First-principles data

DFT-r2SCAN gives La1 O3 Pt1 [Pbcm] (T/K = 600) a lattice thermal conductivity of 2.5 W/(m K), an isotopically pure lattice thermal conductivity of 2.5 W/(m K), a lattice thermal conductivity in 100 nm grains of 2.0 W/(m K), a lattice thermal diffusivity of 0.95 mm²/s, an isochoric heat capacity of 2.61 MJ/(m³ K) and a heat capacity weighted anharmonic linewidth percent of frequency of 5.1.
DFT-r2SCAN predicts that Ba2TaO3N [Cmcm] has a nearest neighbours (Ta–N) of 1.98 Å, a nearest neighbours (Ta–O) of 2.02 Å and a nearest neighbours (Ba–O) of 2.74 Å.
DFT-r2SCAN predicts that La1 O6 Pt1 Sr2 [P2_1/c] has a mean on site force constant (Sr) of 87 N/m, a mean on site force constant (La) of 190 N/m, a mean on site force constant (Pt) of 696 N/m and a mean on site force constant (O) of 148 N/m.
r²SCAN+U and HSE06 predicts that Mo1 O12 P4 [P-1] has a static permittivity of 6.8.
r²SCAN+U gives Mg1 Ni2 O3 [Immm] a rms displacement at 298 K (Mg, a) of 0.063 Å, a rms displacement at 298 K (Mg, b) of 0.066 Å, a rms displacement at 298 K (Mg, c) of 0.065 Å, a rms displacement at 298 K (Ni, a) of 0.059 Å, a rms displacement at 298 K (Ni, b) of 0.058 Å and a rms displacement at 298 K (Ni, c) of 0.059 Å.
r²SCAN with spin–orbit coupling predicts that electrons in Ag3O [P-31m] (remark: The undoped crystal's own electrons and holes change the coefficient by 10 μV/K or more up to 10²⁰ per cm³ at 300 K, up to 10²¹ at 600 K and up to 10²¹ at 900 K, and the second set's often at heavier doping and lower temperature too. Those values hang on the overlap, and on giving electrons and holes the same relaxation time. r2SCAN can close a real gap. HSE06 gives these bands no gap) has a highest power factor over relaxation time (300 K) of 1.9 ×10¹⁰ W/(m K² s), a highest power factor over relaxation time (600 K) of 6.4 ×10¹⁰ W/(m K² s) and a highest power factor over relaxation time (900 K) of 12 ×10¹⁰ W/(m K² s).
DFT-HSE06 predicts that B2 Mn1 O6 Zr1 [R-3] has an electronic permittivity of 3.48, a refractive index of 1.87, a birefringence of 0.103, a reflectance below the gap of 0.091 and an electronic polarisability of 11.3 Å³ per formula unit.
r²SCAN with spin–orbit coupling gives Cu2ZnSnTe2Se2 [Fmm2] (remark: The undoped crystal's own electrons and holes change the coefficient by 10 μV/K or more up to 10²⁰ per cm³ at 300 K, up to 10²⁰ at 600 K and up to 10²¹ at 900 K, and the second set's often at heavier doping and lower temperature too. Those values hang on the overlap, and on giving electrons and holes the same relaxation time. r2SCAN can close a real gap. HSE06 gives these bands a gap of 0.19 eV) a undoped Seebeck coefficient with scattering by density of states (300 K) of -50 μV/K, a undoped Seebeck coefficient with scattering by density of states (600 K) of -58 μV/K and a undoped Seebeck coefficient with scattering by density of states (900 K) of -51 μV/K.